{"compound": "CuAmOTe", "space_group": "P4/nmm", "method": "r²SCAN", "reflectance (450 nm) [%]": 32, "reflectance (550 nm) [%]": 25, "reflectance (633 nm) [%]": 20, "reflectance (650 nm) [%]": 19}
{"compound": "TiAuSi2", "space_group": "Cmcm", "method": "r²SCAN", "reflectance (450 nm) [%]": 55, "reflectance (550 nm) [%]": 58, "reflectance (633 nm) [%]": 55, "reflectance (650 nm) [%]": 55}
{"compound": "Pd4AgSn", "space_group": "C2/m", "method": "r²SCAN", "reflectance (450 nm) [%]": 50, "reflectance (550 nm) [%]": 56, "reflectance (633 nm) [%]": 62, "reflectance (650 nm) [%]": 63}
{"compound": "Mg2Rh3Sn", "space_group": "P-3m1", "method": "r²SCAN", "reflectance (450 nm) [%]": 52, "reflectance (550 nm) [%]": 53, "reflectance (633 nm) [%]": 55, "reflectance (650 nm) [%]": 55}
{"compound": "Zr2Co2Au", "space_group": "P4/mbm", "method": "r²SCAN", "reflectance (450 nm) [%]": 53, "reflectance (550 nm) [%]": 55, "reflectance (633 nm) [%]": 54, "reflectance (650 nm) [%]": 54}
{"compound": "Sc3MnGa2", "space_group": "Cmmm", "method": "r²SCAN", "reflectance (450 nm) [%]": 47, "reflectance (550 nm) [%]": 50, "reflectance (633 nm) [%]": 49, "reflectance (650 nm) [%]": 49}
{"compound": "BaAu2Zn2", "space_group": "I4/mmm", "method": "r²SCAN", "reflectance (450 nm) [%]": 65, "reflectance (550 nm) [%]": 69, "reflectance (633 nm) [%]": 65, "reflectance (650 nm) [%]": 64}
{"compound": "Rh6SnSb", "space_group": "Fm-3m", "method": "r²SCAN", "reflectance (450 nm) [%]": 66, "reflectance (550 nm) [%]": 63, "reflectance (633 nm) [%]": 62, "reflectance (650 nm) [%]": 63}
{"compound": "NbNi8RhAl2", "space_group": "P4/mmm", "method": "r²SCAN", "reflectance (450 nm) [%]": 59, "reflectance (550 nm) [%]": 64, "reflectance (633 nm) [%]": 67, "reflectance (650 nm) [%]": 67}
{"compound": "Zr10WSb5", "space_group": "I422", "method": "r²SCAN", "reflectance (450 nm) [%]": 46, "reflectance (550 nm) [%]": 50, "reflectance (633 nm) [%]": 52, "reflectance (650 nm) [%]": 52}
{"compound": "Mg2PdPt5", "space_group": "Pbam", "method": "r²SCAN", "reflectance (450 nm) [%]": 64, "reflectance (550 nm) [%]": 65, "reflectance (633 nm) [%]": 63, "reflectance (650 nm) [%]": 64}
{"compound": "Pd3Pt4Sn", "space_group": "Pmma", "method": "r²SCAN", "reflectance (450 nm) [%]": 57, "reflectance (550 nm) [%]": 64, "reflectance (633 nm) [%]": 67, "reflectance (650 nm) [%]": 67}
{"compound": "Hf2TaAl", "space_group": "P4/mmm", "method": "r²SCAN", "reflectance (450 nm) [%]": 55, "reflectance (550 nm) [%]": 54, "reflectance (633 nm) [%]": 55, "reflectance (650 nm) [%]": 56}
{"compound": "Sc5ZrZn4", "space_group": "P4/mmm", "method": "r²SCAN", "reflectance (450 nm) [%]": 47, "reflectance (550 nm) [%]": 48, "reflectance (633 nm) [%]": 50, "reflectance (650 nm) [%]": 50}
{"compound": "Mg2PtSi2", "space_group": "P4/mbm", "method": "r²SCAN", "reflectance (450 nm) [%]": 44, "reflectance (550 nm) [%]": 47, "reflectance (633 nm) [%]": 52, "reflectance (650 nm) [%]": 53}
{"compound": "CaZn3Ga2", "space_group": "Immm", "method": "r²SCAN", "reflectance (450 nm) [%]": 68, "reflectance (550 nm) [%]": 66, "reflectance (633 nm) [%]": 64, "reflectance (650 nm) [%]": 64}
{"compound": "BaRh2B2", "space_group": "I4/mmm", "method": "r²SCAN", "reflectance (450 nm) [%]": 35, "reflectance (550 nm) [%]": 38, "reflectance (633 nm) [%]": 37, "reflectance (650 nm) [%]": 37}
{"compound": "Y4ZnSe2S", "space_group": "P2/m", "method": "r²SCAN", "reflectance (450 nm) [%]": 30, "reflectance (550 nm) [%]": 38, "reflectance (633 nm) [%]": 44, "reflectance (650 nm) [%]": 45}
{"compound": "Ca2Ag2Au15", "space_group": "R-3m", "method": "r²SCAN", "reflectance (450 nm) [%]": 45, "reflectance (550 nm) [%]": 60, "reflectance (633 nm) [%]": 78, "reflectance (650 nm) [%]": 80}
{"compound": "Sc4HfAl3", "space_group": "P4/mmm", "method": "r²SCAN", "reflectance (450 nm) [%]": 52, "reflectance (550 nm) [%]": 53, "reflectance (633 nm) [%]": 59, "reflectance (650 nm) [%]": 59}
{"compound": "SrLaPd2", "space_group": "P21/m", "method": "r²SCAN", "reflectance (450 nm) [%]": 42, "reflectance (550 nm) [%]": 46, "reflectance (633 nm) [%]": 48, "reflectance (650 nm) [%]": 48}
{"compound": "YRh6Ga5", "space_group": "Cmmm", "method": "r²SCAN", "reflectance (450 nm) [%]": 48, "reflectance (550 nm) [%]": 47, "reflectance (633 nm) [%]": 46, "reflectance (650 nm) [%]": 47}
{"compound": "La3Zr", "space_group": "I4/mmm", "method": "r²SCAN", "reflectance (450 nm) [%]": 71, "reflectance (550 nm) [%]": 70, "reflectance (633 nm) [%]": 70, "reflectance (650 nm) [%]": 70}
{"compound": "MgAg2Au", "space_group": "I-4m2", "method": "r²SCAN", "reflectance (450 nm) [%]": 63, "reflectance (550 nm) [%]": 83, "reflectance (633 nm) [%]": 92, "reflectance (650 nm) [%]": 92}